MgCu₂ZrTe₄ (magnesium copper zirconium telluride) [I-42m, #121] / PET-OMat-S (machine-learned potential) / K0 44 GPa
Li4HF3 [Pm-3m] / AFQMC / K0 68 GPa
half-Heusler CoVGe / r2SCAN / K0 195 GPa
ScNiSn [F-43m] / HSE06 / K0 103 GPa
Au₂In intermetallic [I4/mmm, #139] / MACE-MPA-0 (machine-learned potential) / K0 92 GPa
Sn₃SeS₅ [R3, #146] / optB88-vdW / K0 35 GPa
ordered Mg₀.₅Cd₀.₅Cu₂O₃ [Pmm2, #25] / MACE-MPA-0 (machine-learned potential) / K0 76 GPa
Hf₂GaC (hafnium gallium carbide) [R3m, #160] / PET-OMAD-S (machine-learned potential) / K0 130 GPa
Zn₄RhCu intermetallic [I4/mmm, #139] / MACE-MPA-0 (machine-learned potential) / K0 90 GPa
MnAl₅ intermetallic [P-62m, #189] / PBEsol / K0 121 GPa
HfTa₂Nb₂ intermetallic [C2/m, #12] / PBEsol / K0 170 GPa
Mo₃S₅Te [P31m, #157] / rVV10 / K0 44 GPa
SrLaPd2 [P4/mmm] / PET-MAD-S 1.6 (machine-learned potential) / K0 52 GPa
MoSiSb [P4/nmm, #129] / PET-MAD-S 1.6 (machine-learned potential) / K0 137 GPa
InGeSbS [P3m1, #156] / rev-vdW-DF2 / K0 29 GPa
Li2Pb [Cmcm] / MACE-MPA-0 (machine-learned potential) / K0 25 GPa
Nb₄ZnAlC₂ (niobium zinc aluminum carbide) [P-6m2, #187] / SevenNet-0 (machine-learned potential) / K0 145 GPa
Mg2BeSTe2 [Imm2] / PBEsol / K0 49 GPa
CaZnIn intermetallic [I4/mmm, #139] / PET-OMat-S (machine-learned potential) / K0 35 GPa
Hg₆S₅Se [P31m, #157] / Stillinger-Weber (force field) / K0 65 GPa
TaNbWCu intermetallic [P4mm, #99] / PBEsol / K0 217 GPa
Ba₂RuRhGe₂ (barium ruthenium rhodium germanide) [P-4m2, #115] / vdW-DF-C09 / K0 42 GPa
Tl₃TeCl [C2/m, #12] / rVV10 / K0 21 GPa
AgCu6Si [P-6m2] / PBEsol / K0 161 GPa